Computed values

Compound & Symmetry & Functional & Remark & Result \\
\hline
Rb2TiCl2F4 & C2/m & DFT-r2SCAN & - & electron m* at 3° relative to the a axis 14 m₀ \\
potassium silver molybdenum bromide KAgMoBr$_6$ & C2/c & DFT-HSE06 & - & max. abs. magnetic moment per Mo atom (within atomic spheres) 2.12 μ_B; max. abs. magnetic moment per Ag atom (within atomic spheres) 0.29 μ_B; max. abs. magnetic moment per Br atom (within atomic spheres) 0.12 μ_B \\
Sr2Ir3Sb4 & Fmmm & DFT-r2SCAN & - & absolute value of eQV_zz/h at the antimony nucleus 298 MHz; highest Sb NQR frequency 89.1 MHz \\
Ca-Rh-Ga compound CaRh$_3$Ga$_2$ & P6/mmm & DFT-r2SCAN & - & plasma energy ħω_p 5.29 eV; √⟨v_F²⟩ 5.98 ×10⁵ m/s; ρλ 12.2 ×10⁻¹⁶ Ω m²; smallest principal plasma frequency 3.41 eV; ħω_p (max) 7.80 eV; product of resistivity and electron mean free path along the most favourable axis 6.27 ×10⁻¹⁶ Ω m² \\
Sc-Zn-Ga compound Sc$_3$Zn$_2$Ga & P4/mmm & DFT-r2SCAN & - & interband ε$_2$ averaged over 800–2500 nm 15 \\
anti-NiAs-type BRh & - & DFT-r2SCAN & - & shear modulus 114 GPa; Young's modulus (Y) 302 GPa; negative ratio of transverse to axial strain 0.33; density 9.35 g/cm^3; inverse volume compressibility 292 GPa; A^U 0.93 \\
Y-Pt-Zn compound Y$_3$Pt$_8$Zn & R3m & DFT-r2SCAN & - & ε$_2$^inter(3 eV) 14; ε$_2$^inter(5 eV) 6.5 \\
Ta-Rh-Ga compound TaRh$_6$Ga$_5$ & Cmmm & DFT-r2SCAN & - & cell volume per atom 14.0 A^3/atom \\
potassium cadmium zirconium oxide K$_2$CdZrO$_4$ & P2/m & DFT-r2SCAN & - & electron m* at 3° relative to the a axis 0.34 m₀; conduction-band effective mass along b 0.41 m₀; electron effective mass at 3° from the normal to the ab plane 0.60 m₀ \\
barium hafnium nitride BaHf$_4$N$_6$ & Cmcm & DFT-r2SCAN & - & B/G ratio 1.75; longitudinal sound velocity 5.71 km/s; transverse sound velocity 3.25 km/s; average sound speed v$_{avg}$ 3.62 km/s; Debye temp. 452 K; glass limit of κ$_{lat}$ 1.2 W m⁻¹ K⁻¹ \\
gold indium antimonide Au$_4$InSb$_2$ & P$\bar{1}$ & DFT-r2SCAN & - & plasma energy ħω_p 3.67 eV; √⟨v_F²⟩ 5.70 ×10⁵ m/s; ρλ 22.4 ×10⁻¹⁶ Ω m²; smallest principal plasma frequency 3.42 eV; ħω_p (max) 4.07 eV; product of resistivity and electron mean free path along the most favourable axis 18.7 ×10⁻¹⁶ Ω m² \\
Ti-Pd-Sn compound Ti$_8$PdSn$_2$ & C2/m & DFT-r2SCAN & - & stiffness matrix element C$_{46}$ 11.5 GPa \\
Ba-Ag-In compound BaAg$_2$In$_5$ & Immm & DFT-r2SCAN & - & compression modulus 50 GPa \\
indium selenide In$_3$Se & Cmmm & r2SCAN+rVV10 & - & shortest In–Se distance 2.85 Å \\
manganese scandium aluminum sulfide MnScAlS$_4$ & Imma & DFT-r2SCAN & - & absolute value of eQV_zz/h at the scandium nucleus 7.64 MHz; highest Sc NQR frequency 1.60 MHz; V$_{zz}$ at the Al nucleus -0.61 ×10²¹ V/m²; EFG asymmetry parameter η at the Al site 0.70; absolute value of eQV_zz/h at the aluminum nucleus 2.17 MHz; highest Al NQR frequency 0.603 MHz \\
AuMn3N & Pm-3m, cubic & DFT-r2SCAN & - & stiffness matrix element C$_{11}$ 277 GPa; stiffness matrix element C$_{12}$ 89.9 GPa; stiffness matrix element C$_{44}$ 90.1 GPa \\
zinc arsenide ZnAs & Pbca & DFT-r2SCAN & - & V$_{zz}$ at the Zn nucleus -4.98 ×10²¹ V/m²; EFG asymmetry parameter η at the Zn site 0.92; absolute value of eQV_zz/h at the zinc nucleus 14.7 MHz; highest Zn NQR frequency 3.93 MHz; V$_{zz}$ at the As nucleus 16.2 ×10²¹ V/m²; EFG asymmetry parameter η at the As site 0.34 \\
cesium thallium copper bromide Cs$_3$Tl$_3$CuBr$_8$ & C2/m & r2SCAN+rVV10 & - & shortest Cu–Br distance 2.45 Å; shortest Tl–Br distance 3.25 Å; shortest Cs–Br distance 3.48 Å \\
thallium cadmium plutonium sulfide Tl$_3$CdPu$_2$S$_6$ & C2/m & r2SCAN+rVV10 & - & VB1–VB2 splitting in the spin channel of the VBM 0.00 eV \\
Ce$_2$N$_2$PuTe$_2$ & C2/m & DFT-r2SCAN & - & Ce 5d partial density of states at the Fermi level per eV per Ce atom 0.073; Ce 4f partial density of states at the Fermi level per eV per Ce atom 1.12; Pu 6d partial density of states at the Fermi level per eV per Pu atom 0.14; Pu 5f partial density of states at the Fermi level per eV per Pu atom 0.95; N 2p partial density of states at the Fermi level per eV per N atom 0.026; Te 5s partial density of states at the Fermi level per eV per Te atom 0.004 \\
strontium palladium copper phosphide Sr$_2$PdCuP$_2$ & P$\bar{6}$m2 & DFT-r2SCAN & - & absolute value of eQV_zz/h at the copper nucleus 53.1 MHz; highest Cu NQR frequency 26.6 MHz \\
SiTeTh & I4/mmm & r2SCAN+rVV10 & - & electron occupation of the 6d subshell per thorium atom 2.8; electron occupation of the 5f subshell per thorium atom 0.6; barycentre of the filled part of the Th 5f band referenced to the Fermi energy -1.80 eV; electron occupation of the 3p subshell per silicon atom 2.6; barycentre of the filled part of the Si 3p band referenced to the Fermi energy -2.17 eV; electron occupation of the 5s subshell per tellurium atom 1.6 \\
Ga2SnBi & P21/m & r2SCAN+rVV10 & - & Re(ε) at 633 nm -34; imaginary part of the dielectric function at 633 nm 15 \\
Ge$_4$O$_9$Sn & C2 & DFT-r2SCAN & elastically unstable & stiffness matrix element C$_{44}$ 54.2 GPa; stiffness matrix element C$_{55}$ 64.5 GPa; stiffness matrix element C$_{66}$ 1.1 GPa; stiffness matrix element C$_{15}$ -7.2 GPa; stiffness matrix element C$_{25}$ -15.6 GPa; stiffness matrix element C$_{35}$ -3.5 GPa \\